r2SCAN ΔSCF on r2SCAN+rVV10 geometries gives a C atom (bonded to H and 2 C, and to Si of the surface) of intact adsorbed CoCp2 on NiSi(010) (clean surface, Pnma indexing, b = shortest axis) (θ = 0.89 nm⁻²) (remark: its lab check passed, but had no case like this; the thin slab distorts; the surface is metastable, as it has a lower form; partly dissociated, with a bond stretched by over 18%; a bond of the surface opens) a C 1s binding energy (referenced to the Fermi level, calibrated to one measured line) of 284.30 eV.
HSE06 ΔSCF on r2SCAN+rVV10 geometries predicts that a C atom (in C4H12N2Ti; bonded to 3 H and N; one of 4 alike) of the adsorbed product of the step O-H* + O-Ti(NMe2)3* → (O)2Ti(NMe2)2* + HNMe2 (earlier: Ti(NMe2)4 binds at O-H and loses NMe2 as HNMe2) on hydroxylated h-La2O3(0001) with 10.0 OH nm⁻² (θ = 0.83 nm⁻²) (remark: its lab check passed, but had no case like this; one of several forms of this termination; the surface is metastable, as it has a lower form; the product may have lower forms; a little less sure, as it converged slowly) has a C 1s binding energy (referenced to the vacuum level of the adsorbate-free surface, calibrated to one measured line) of 289.81 eV.